r2SCAN on r2SCAN+rVV10 geometries predicts that a surface N atom (bonded to H and Si, and to O of the adsorbate; donating an H bond to O; 1.3 Å below the adsorbate-free surface's top heavy atom) beside adsorbed atomic O on β-Si₃N₄(0001) (6.0 OH/nm², 6.0 NH/nm²) (areal coverage of 0.67 per square nanometer) (remark: the surface is metastable, as it has a lower form; a bond of the surface opens) has a Q_Bader of N (ground state) of -1.09 e and a Q_Bader of N (final state, incl. core-hole charge) of -0.95 e.
r2SCAN on r2SCAN+rVV10 geometries gives an N atom (bonded to 2 C and Ti; one of 2 alike) of intact adsorbed Ti(NMe2)4 on surface-hydroxylated m-ZrO₂(1̄11) (4.5 OH_br/nm²) (areal coverage of 0.75 per square nanometer) (remark: a bond of the surface opens) a Q_Bader of N (ground state) of -1.23 e, a Q_Bader of N (final state, incl. core-hole charge) of -1.18 e, an adsorbate's uptake of Bader electrons in response to core ionisation (overstates the charge transfer) of 0.18 and a full span of initial-state N 1s XPS shifts within the set of like atoms (highest − lowest) of 0.21 eV.
r2SCAN predicts that interstitial N in CoSi [P213] (most stable site, N next to 2 Si and 3 Co) has a N Bader charge of -1.92 e and a volume of the N atom's Bader basin of 9.3 Å3.
r2SCAN on r2SCAN+rVV10 geometries gives an N atom (in C2H6N; bonded to 2 C, and to Ir of the surface) of the adsorbed product of the step Ta(NMe2)5 → Ta(NMe2)4* + NMe2* on adsorbate-free Ir(111) (areal coverage of 0.98 per square nanometer) (remark: the product may have lower forms) a Q_Bader of N (ground state) of -1.07 e, a Q_Bader of N (final state, incl. core-hole charge) of -1.12 e and an adsorbate's uptake of Bader electrons in response to core ionisation (overstates the charge transfer) of 0.81.
r2SCAN on r2SCAN+rVV10 geometries gives an N atom (in C4H13N2OSn; bonded to 2 C and Sn) of the adsorbed product of the step O-Sn(NMe2)3* + H2O → O-Sn(NMe2)2(OH)* + HNMe2 (earlier: Sn(NMe2)4 binds at O-H and loses NMe2 as HNMe2) on hydroxylated monoclinic HfO₂(1̄11) surface (2.3 terminal OH/nm², 2.3 bridging OH/nm²) (areal coverage of 0.76 per square nanometer) (remark: the product may have lower forms) a Q_Bader of N (ground state) of -1.28 e, a Q_Bader of N (final state, incl. core-hole charge) of -1.19 e and an adsorbate's uptake of Bader electrons in response to core ionisation (overstates the charge transfer) of 0.20.
r2SCAN on r2SCAN+rVV10 geometries gives an N atom (in H8NSi3; bonded to 3 Si, and to Cu of the surface) of reacted trisilylamine (split into H8NSi3 (on Cu) and H (on Cu)) on adsorbate-free Cu(100) (areal coverage of 0.99 per square nanometer) (remark: other products may be lower) a Q_Bader of N (ground state) of -2.26 e, a Q_Bader of N (final state, incl. core-hole charge) of -1.75 e and an adsorbate's uptake of Bader electrons in response to core ionisation (overstates the charge transfer) of 0.69.
r2SCAN on r2SCAN+rVV10 geometries predicts that an N atom (in C4H12N2Ti; bonded to 2 C and Ti; accepting an H bond from O; one of 2 alike) of the adsorbed product of the step O-H* + O-Ti(NMe2)3* → (O)2Ti(NMe2)2* + HNMe2 (earlier: Ti(NMe2)4 binds at O-H and loses NMe2 as HNMe2) on hydroxylated hexagonal La₂O₃(0001) surface at a coverage of 10.0 OH nm⁻² (areal coverage of 0.83 per square nanometer) (remark: one of several forms of this termination; the surface is metastable, as it has a lower form; the product may have lower forms; a little less sure, as it converged slowly) has a Q_Bader of N (final state, incl. core-hole charge) of -1.21 e and an adsorbate's uptake of Bader electrons in response to core ionisation (overstates the charge transfer) of 0.23.
r2SCAN on r2SCAN+rVV10 geometries gives an N atom (bonded to 2 C and Hf, and to Si of the surface) of intact adsorbed Hf(NEtMe)4 on (101)-oriented α-cristobalite SiO₂ with 4.9 × 10¹⁴ surface F atoms/cm² (areal coverage of 0.61 per square nanometer) a Q_Bader of N (ground state) of -1.44 e, a Q_Bader of N (final state, incl. core-hole charge) of -1.29 e and an adsorbate's uptake of Bader electrons in response to core ionisation (overstates the charge transfer) of 0.16.
r2SCAN predicts that N on P's site next to interstitial H in zinc-blende GaP [F-43m] (charge -1, atom: N with 4 Ga at 1.99 to 2.09 Å, part of the defect) has a QTAIM atomic charge of N in the ground state of -1.36 e.
r2SCAN on r2SCAN+rVV10 geometries predicts that an N atom (bonded to 2 C and Ta; one of 2 alike) of intact adsorbed Ta(NMe2)5 on adsorbate-free W(110) (areal coverage of 0.88 per square nanometer) (remark: partly dissociated, with a bond stretched by over 18%; at best metastable, as a reacted form is lower; the hole is probably overscreened in this small cell; a charge-transfer final state, so the main line may lie higher) has a Q_Bader of N (final state, incl. core-hole charge) of -1.18 e and an adsorbate's uptake of Bader electrons in response to core ionisation (overstates the charge transfer) of 0.87.
r2SCAN predicts that a B–C defect pair (BN–CN) in h-BN [P6₃/mmc] (defect charge +3, lattice constants taken from experiment) has a N Bader charge (one atom, 2.5 Å from the defect center) of -2.20 e, a net Bader charge of one boron atom located 2.6 Å from the center of the defect, for the lower-valued of 2 kinds of site there of 1.48 e, a Bader charge on a single B atom at 2.6 Å from the defect centre, the higher of 2 distinct values there of 2.13 e, a N Bader charge (one atom, 2.9 Å from the defect center) of -2.25 e, an average Bader charge of 2 B atoms 2.9 Å from the defect center of 2.20 e and a B Bader charge (one atom, 3.0 Å from the defect center) of 2.20 e.
r2SCAN on r2SCAN+rVV10 geometries predicts that an N atom (in C8H24N4Ta; bonded to 2 C and Ta) of the adsorbed product of the step O-H* + Ta(NMe2)5 → O-Ta(NMe2)4* + HNMe2 on hydroxylated bixbyite In2O3(111), with 3.4 bridging OH per nm² (coverage 0.56 per nm²) (remark: the product may have lower forms) has a Q_Bader of N (ground state) of -1.26 e, a Q_Bader of N (final state, incl. core-hole charge) of -1.18 e and an adsorbate's uptake of Bader electrons in response to core ionisation (overstates the charge transfer) of 0.19.
r2SCAN on r2SCAN+rVV10 geometries predicts that an N atom (in C8H19N2OW; bonded to C and W, and to Ga of the surface) of the adsorbed product of the step O-W(NtBu)2(NMe2)* + H2O → O-W(NtBu)2(OH)* + HNMe2 (earlier: W(NtBu)2(NMe2)2 binds at O-H and loses NMe2 as HNMe2) on amorphous InGaZnO₄ surface at a coverage of 6.9 OH per nm² (areal coverage of 0.86 per square nanometer) (remark: one small patch, and a learned potential made the glass; the surface is metastable, as it has a lower form; the product may have lower forms) has a Q_Bader of N (ground state) of -1.30 e, a Q_Bader of N (final state, incl. core-hole charge) of -1.19 e and an adsorbate's uptake of Bader electrons in response to core ionisation (overstates the charge transfer) of 0.32.
r2SCAN on r2SCAN+rVV10 geometries predicts that an N atom (bonded to 2 C and Si, and to Ga of the surface) of intact adsorbed SiH3(NiPr2) on clean GaN(101̄0) surface (areal coverage of 1.01 per square nanometer) (remark: at best metastable, as a reacted form is lower) has a Q_Bader of N (ground state) of -1.46 e, a Q_Bader of N (final state, incl. core-hole charge) of -1.30 e and an adsorbate's uptake of Bader electrons in response to core ionisation (overstates the charge transfer) of 0.23.
r2SCAN on r2SCAN+rVV10 geometries gives a surface N atom (bonded to 2 Al, and to Ta of the adsorbate; 0.3 Å above the adsorbate-free surface's top heavy atom) beside reacted TaCl5 (split into Cl4Ta (on Al and N) and Cl (on Al)) on clean AlN(101̄0) surface (areal coverage of 1.08 per square nanometer) (remark: other products may be lower) a Q_Bader of N (ground state) of -1.74 e and a Q_Bader of N (final state, incl. core-hole charge) of -1.42 e.
r2SCAN on r2SCAN+rVV10 geometries predicts that an N atom (in C9H24N3Zr; bonded to 2 C and Zr; one of 2 alike) of reacted Zr(NEtMe)4 (split into C9H24N3Zr (on Mo and O) and C3H8N (on Mo)) on p(2×1)-O/Mo(110) (0.5 ML, threefold hollow) (areal coverage of 0.55 per square nanometer) (remark: other products may be lower) has a Q_Bader of N (ground state) of -1.28 e, a Q_Bader of N (final state, incl. core-hole charge) of -1.20 e, an adsorbate's uptake of Bader electrons in response to core ionisation (overstates the charge transfer) of 0.53 and a full span of initial-state N 1s XPS shifts within the set of like atoms (highest − lowest) of 0.10 eV.